tetragonal dititanium nitride (P42/mnm), W dissolved, chemical-potential range limited by precipitation of the pure elements or by vacancies forming spontaneously, without other compounds as competing phases
functional: DFT-r2SCAN
remark: this method missed its lab check
equilibrium activation energy Q for diffusion via Ti vacancies in the Ti-rich limit, measured from its lowest-energy site: 7.24 eV
equilibrium activation energy Q for diffusion via Ti vacancies in the N-rich limit, measured from its lowest-energy site: 5.04 eV

AlN(0001) with three F for every four top Al atoms and adsorbed AlCl3, coverage 1.00 per nm², reacted: split into AlCl2 (on Al and F) and Cl (on Al), 1 Al-Cl bond opened
functional: HSE06-D3//r²SCAN+rVV10
remark: not checked against measurements; the slab has an unscreened polarization field; counts from the monomer, though the vapour can be largely dimers; other products may be lower
E_ads for reactive adsorption from the gas phase (negative if exothermic): -4.11 eV